First-principles data

r²SCAN+rVV10 gives Eu2 I5 K1 (space group P21/c) (at T = 300 K) a lattice thermal conductivity along the a axis within a single 100 nm grain of 0.30 W/mK, a lattice thermal conductivity along the b axis within a single 100 nm grain of 0.37 W/mK and a lattice thermal conductivity along the c axis within a single 100 nm grain of 0.34 W/mK.
DFT (r2SCAN) gives Ge1 Hf3 N2 (space group P63/mmc) a mean Hf on-site force constant of 228 N/m, a mean Ge on-site force constant of 110 N/m and a mean N on-site force constant of 209 N/m.